crystal & system & theory & remark & result \\
\hline
a-Ta$_2$O$_5$ with a surface OH coverage of 4.7 per nm² & reaction O-H* + Hf(NMe2)4 → O-Hf(NMe2)3* + HNMe2 (Hf(NMe2)4 = tetrakis(dimethylamido)hafnium) at a full inhibitor layer of (dimethylamino)trimethylsilane (bound by SiMe3(NMe2) + H* → SiC3H9* + C2H7N; 3.9 per nm²), surface cell area 1.27 nm², p = 10 Pa & transition-state theory on HSE06-D3(BJ)//r²SCAN+rVV10 & not checked against measurements; from a constrained structure, not a true saddle; one patch of a glass that a learned potential made; the slab has a lower form; with estimated vibrations & common logarithm of the forward reaction rate coefficient (per second, from the adsorbed state) at 250 °C -45.9 \\
the bcc Mo(110) / 3.5 O atoms per nm² / bcc W(110) junction & listed from the bottom up, strained by up to 0.3%, close-packed rows parallel & r2SCAN & an idealized interface & mean Bader net charge q of the O atoms in the interfacial layer -1.20 e; closest O-Mo approach 2.04 Å; closest O-W approach 2.16 Å \\
amorphous In-Ga-Zn-O (In:Ga:Zn = 1:1:2) & In atom (bonded to 5 O; to 6 O without the defect; 2.42 Å from the defect) at an O vacancy (charge +2; the missing O was bonded to 1 In, 1 Ga and 2 Zn; nearest metals Zn at 2.4 Å, In at 2.4 Å, Zn at 2.6 Å, Ga at 2.8 Å and Ga at 3.6 Å) & HSE06 on r²SCAN geometries & such values missed their lab check, which had only other elements; a learned potential made the glass; includes a lasting rearrangement of the glass & ¹¹⁵In quadrupolar coupling constant C_Q -363 MHz \\
the 180° domain wall on (100) in tetragonal Pb0.500Sr0.500TiO3 & one random arrangement of 180 sites & PBEsol on r²SCAN+rVV10 geometries & not checked against measurements & domain wall energy density 44 mJ/m² \\